Simulation summary

Within r²SCAN, As₂GaIn₃P₂ (Cm, #8) (+1% uniaxial strain along [010]) is found to have a volume of 26 Å³/atom.
Within GGA-PBE, a sheet of SnSiF8 (remark: doubtful) is found to have a calculated smallest direct gap of 4.341 eV.
Ca₂CdNiO₆ (P4/mmm, #123) was studied in SevenNet-l3i5 (machine-learned potential), where its volume equals 13 Å³/atom.
BiSb₃SeTe₅ (R3m, #160) (-2% biaxial strain in the (0001) plane) was studied in MACE-MPA-0+D3(BJ) (machine-learned potential), where its volume equals 31 Å³/atom.